DFT results

Q: What does r2SCAN and r2SCAN+rVV10 give for Ca5GeSe6 [C2/m]?
A: The ε(0) is 28.9.

Task: estimate the r2SCAN+U and HSE06 result for MnBPO [Pmc2_1].
Answer: ε(0) 15.6

Q: What does DFT-r2SCAN give for CdZnSeS [R3m]?
A: The ε(0) is 9.9.

Q: What does r2SCAN and r2SCAN+rVV10 give for Sr2CaMgSe4 [P2/m]?
A: The ε(0) is 13.2.